Calculated properties

At the r2SCAN level, Y3Zn4Sn2 (C2/m) shows an interband ε2 (3 eV) of 13 and an interband ε2 (5 eV) of 8.9.
At the r2SCAN level, gold indium antimonide (Au$_{3}$In$_{2}$Sb) (#63) shows an interband ε2 (3 eV) of 8.1 and an interband ε2 (5 eV) of 4.2.
At the r2SCAN level, Pd$_{6}$Sr$_{2}$SiP (#166) shows an interband ε2 (3 eV) of 10 and an interband ε2 (5 eV) of 4.7.
According to r2SCAN, the Ta-Ni-Cu-Al compound TaNiCuAl (#216) has an interband ε2 (0.5 eV) of 3.1, an interband ε2 (0.75 eV) of 14, an interband ε2 (1 eV) of 25, an interband ε2 (1.25 eV) of 32, an interband ε2 (1.5 eV) of 21 and an interband ε2 (2 eV) of 15.
At the r2SCAN level, the Y-Ni-Cu compound Y$_{3}$Ni$_{3}$Cu (#63) shows an interband ε2 (0.5 eV) of 65, an interband ε2 (0.75 eV) of 49, an interband ε2 (1 eV) of 42, an interband ε2 (1.25 eV) of 34, an interband ε2 (1.5 eV) of 24 and an interband ε2 (2 eV) of 20.
According to r2SCAN, the Sr-Pd-Al compound Sr$_{3}$Pd$_{7}$Al$_{2}$ (#166) has an interband ε2 (0.5 eV) of 67, an interband ε2 (0.75 eV) of 51, an interband ε2 (1 eV) of 32, an interband ε2 (1.25 eV) of 22, an interband ε2 (1.5 eV) of 21 and an interband ε2 (2 eV) of 16.
At the r2SCAN level, InSn3 (P21/m) shows an interband ε2 (0.5 eV) of 179, an interband ε2 (0.75 eV) of 113, an interband ε2 (1 eV) of 74, an interband ε2 (1.25 eV) of 58, an interband ε2 (1.5 eV) of 47 and an interband ε2 (2 eV) of 27.
According to r2SCAN, the Zr-Ni-Zn compound ZrNi$_{6}$Zn$_{5}$ (#10) has an interband ε2 (3 eV) of 14 and an interband ε2 (5 eV) of 8.2.
At the r2SCAN level, the U-Ir-Ga compound UIrGa$_{5}$ (#123) shows an interband ε2 (3 eV) of 17 and an interband ε2 (5 eV) of 12.
At the r2SCAN level, La2Pd6AuB (C2/m) shows an interband ε2 (3 eV) of 11 and an interband ε2 (5 eV) of 7.4.
According to r2SCAN, the Ti-Pd-Pt compound TiPd$_{4}$Pt (#65) has an interband ε2 (3 eV) of 20 and an interband ε2 (5 eV) of 5.3.
According to r2SCAN+rVV10, titanium tin sulfide (TiSnS$_{4}$) (#12) has an interband ε2 (0.5 eV) of 0.02, an interband ε2 (0.75 eV) of 0.16, an interband ε2 (1 eV) of 1.2, an interband ε2 (1.25 eV) of 8.0, an interband ε2 (1.5 eV) of 9.0 and an interband ε2 (2 eV) of 8.9.
At the r2SCAN level, palladium zinc silicide (Pd$_{2}$ZnSi$_{2}$) (#12) shows an interband ε2 (0.5 eV) of 13, an interband ε2 (0.75 eV) of 14, an interband ε2 (1 eV) of 11, an interband ε2 (1.25 eV) of 14, an interband ε2 (1.5 eV) of 17 and an interband ε2 (2 eV) of 23.
At the r2SCAN level, the Pt-Zn-Al compound Pt$_{6}$Zn$_{5}$Al (#71) shows an interband ε2 (3 eV) of 10 and an interband ε2 (5 eV) of 6.1.
According to r2SCAN, lanthanum gallium silicide (La$_{4}$Ga$_{2}$Si$_{5}$) (#10) has an interband ε2 (3 eV) of 13 and an interband ε2 (5 eV) of 8.6.
At the r2SCAN level, the Ru-Au-Zn compound RuAuZn (#129) shows an interband ε2 (3 eV) of 19 and an interband ε2 (5 eV) of 7.0.
According to r2SCAN+rVV10, the Mg-Bi compound MgBi$_{2}$ (#139) has an interband ε2 (3 eV) of 12 and an interband ε2 (5 eV) of 8.4.
According to r2SCAN, Y3Ni3Ga (Cmcm) has an interband ε2 (0.5 eV) of 92, an interband ε2 (0.75 eV) of 57, an interband ε2 (1 eV) of 37, an interband ε2 (1.25 eV) of 26, an interband ε2 (1.5 eV) of 21 and an interband ε2 (2 eV) of 17.
According to r2SCAN, Y2ScHf3N6 (C2/m) has an interband ε2 (0.5 eV) of 21, an interband ε2 (0.75 eV) of 5.8, an interband ε2 (1 eV) of 2.6, an interband ε2 (1.25 eV) of 1.5, an interband ε2 (1.5 eV) of 0.93 and an interband ε2 (2 eV) of 0.51.
According to r2SCAN, the Pd-Au-Al compound PdAu$_{8}$Al$_{6}$ (#148) has an interband ε2 (3 eV) of 9.8 and an interband ε2 (5 eV) of 4.3.
At the r2SCAN level, PtCuAg (I4mm) shows an interband ε2 (0.5 eV) of 23, an interband ε2 (0.75 eV) of 25, an interband ε2 (1 eV) of 20, an interband ε2 (1.25 eV) of 19, an interband ε2 (1.5 eV) of 16 and an interband ε2 (2 eV) of 20.
According to r2SCAN, the Ti-Pd-Pt compound Ti$_{2}$Pd$_{5}$Pt (#55) has an interband ε2 (0.5 eV) of 8.3, an interband ε2 (0.75 eV) of 16, an interband ε2 (1 eV) of 26, an interband ε2 (1.25 eV) of 42, an interband ε2 (1.5 eV) of 50 and an interband ε2 (2 eV) of 54.
At the r2SCAN level, the Ti-Co-Pd compound Ti$_{3}$Co$_{2}$Pd (#123) shows an interband ε2 (0.5 eV) of 81, an interband ε2 (0.75 eV) of 71, an interband ε2 (1 eV) of 32, an interband ε2 (1.25 eV) of 19, an interband ε2 (1.5 eV) of 17 and an interband ε2 (2 eV) of 15.
At the r2SCAN level, the Ca-Mg-Pd-Al compound Ca$_{2}$MgPd$_{3}$Al$_{4}$ (#115) shows an interband ε2 (0.5 eV) of 96, an interband ε2 (0.75 eV) of 48, an interband ε2 (1 eV) of 36, an interband ε2 (1.25 eV) of 24, an interband ε2 (1.5 eV) of 15 and an interband ε2 (2 eV) of 6.5.